At the r2SCAN+rVV10, from the Fermi surface level, antimony dioxide (R32, rhombohedral) shows an average Drude plasma frequency of 1.98 eV.

Experimentally, ZrN (NaCl type, Fm-3m) has a density of 7.349 g/cm³ (X-ray density) and a cohesive energy of 7.25 eV per atom. At the DFT (r2SCAN) level, zirconium(III) nitride (R-3m, rhombohedral) shows a ρ_calc of 7.24 g/cm^3, an energy relative to competing phases of 33 meV/atom, an E_coh of 7.16 eV atom⁻¹ and an electronic density of states at the Fermi level N(EF) of 0.34 per eV per atom.

According to DFT (r2SCAN), Ca2Si5N8(001) surface (Cc, monoclinic) (remark: may be polar) has an E_surf of 2.20 J m⁻².

At the r2SCAN with the gap of HSE06, with independent particles level, c-boron monophosphide shows a highest principal refractive index n_max (λ → ∞) of 2.83 and a single-oscillator energy E0 of 7.2 eV.

According to DFT (r2SCAN), Ta5B12 (R-3m) has a magnetization M of 0.00 μB/atom.

According to DFT (r2SCAN), the (11-1) surface of Ba2TiO4 (P21/c) has an E_surf of 0.69 J m⁻².

At the r2SCAN, with independent particles level, CoRuPS (Pmn21) shows a k (film, λ = 193 nm) of 2.17 and a n (film, λ = 193 nm) of 2.03.

According to r2SCAN+rVV10, from the Fermi surface, LiGeS2 (R-3m) has an average Drude plasma frequency of 3.94 eV.